Computed values

compound & space group & theory & formation energy per N atom by the RPA [eV] \\
\hline
SrMgVN3 & P21 & derived from the RPA on formation and cohesion (on PBEsol's orbitals) & -2.05 \\
WC-type VN & - & derived from the RPA on formation and cohesion (on PBEsol's orbitals) & -2.32 \\
BeSiN2 & #65 & derived from the RPA on formation and cohesion (on PBEsol's orbitals) & -2.52 \\
BeGeN2 & Pmc21 & derived from the RPA on formation and cohesion (on PBEsol's orbitals) & -1.45 \\
Cs2(N3)Br & P4/mbm & derived from the RPA on formation and cohesion (on PBEsol's orbitals) & -1.42 \\
Li2SrCu2N2 & #141 & derived from the RPA on formation and cohesion (on PBEsol's orbitals) & -1.34 \\
SrMg2N2 & #164 & derived from the RPA on formation and cohesion (on PBEsol's orbitals) & -2.09 \\
YNbN2 & P63/mmc & derived from the RPA on formation and cohesion (on PBEsol's orbitals) & -3.11 \\
SiN & #36 & derived from the RPA on formation and cohesion (on PBEsol's orbitals) & -1.73 \\
Li9BN4 & C2/m & derived from the RPA on formation and cohesion (on PBEsol's orbitals) & -2.09 \\
Nowotny–Juza LiZnN & - & derived from the RPA on formation and cohesion (on PBEsol's orbitals) & -1.08 \\
Li10N3Br & #187 & derived from the RPA on formation and cohesion (on PBEsol's orbitals) & -2.94 \\